Computed values

[r2SCAN+rVV10] HfO2 (amorphous, 6.7 surface F per nm²), surface Hf atom (bonded to 6 O, and to Cl of the adsorbate; 3.9 Å below the adsorbate-free surface's top heavy atom) beside intact adsorbed ZrCl4, coverage 0.84 per nm² (remark: one small patch, and a learned potential made the glass; the surface is metastable, as it has a lower form; a bond of the surface opens): shortest Hf–O bond length = 2.05 Å, largest bonded Hf–O distance = 2.24 Å, length of the Hf-Cl bond to the adsorbed species = 2.88 Å